DFT results

[hybrid DFT (HSE06)] Cu₃La₃Sb₄ in #220, Mg_{La} center: transition level ε(0/−) measured from the VBM = 0.02 eV, transition level ε(0/−) measured down from the CBM = 0.51 eV
[DFT (r2SCAN)] SrPt3P in P4/nmm, (100) surface, ending in half a plane of SrPtP over 2 Pt: outward displacement of the outermost Sr atoms relative to the slab centre = 0.03 Å, outward displacement of the outermost P atoms relative to the slab centre = -0.15 Å, outward displacement of the outermost Pt atoms relative to the slab centre = -0.08 Å
[r2SCAN+rVV10] Rb4CdBr6 in R-3c, (01-12) surface, ending in Br over 2 Rb and, on the other side, ending in Br over Rb: average surface formation energy = 0.29 J m-2, height of occupied surface states above the valence-band maximum (VBM) = 0.71 eV, average isotropic surface stress (positive = tensile) = 0.1 N/m
[r2SCAN+rVV10] MoO2(NO3)2 in P21/c: energy above the ground-state hull = 0.0 meV/atom, atomization energy per atom = 4.39 eV atom⁻¹, density = 2.89 g/cm3
[DFT (r2SCAN)] Gd0.25Bi1.75Sn2O7 in Fd-3m, random alloy (remark: The cell didn't keep the structure that is given, since the atoms of one kind of site moved 0.34 Å together, so its values are those of a distorted form): mixing enthalpy = -16.3 meV/atom, ΔH_mix/[x(1 − x)] = -0.819 eV per shared site, net magnetic spin moment μ_spin = 0.00 μB/atom, density = 8.21 g/cm3, relative excess volume V^E/V_Vegard = 2.3 %
[DFT (r2SCAN)] HfPtSr in #129, (103)-oriented surface, Sr termination above Pt (out of HfPt), Hf (out of HfPt) and Sr: mean tensile surface stress (τ11 + τ22)/2 = 0.6 N/m
[PBE0] InGaZnO4 in P2/m, Hf on In's site next to interstitial H, an ordered alloy: binding energy of the complex for (Hf_{In}-Hᵢ) (q = +2) from Hf_{In} (q = +1) + Hᵢ (q = +1) (energy released on pairing) = -0.04 eV
[DFT (r2SCAN)] AuLaZn₃ in #63, (001)-oriented surface, a half layer of Zn termination above LaAuZn: workfunction = 3.73 eV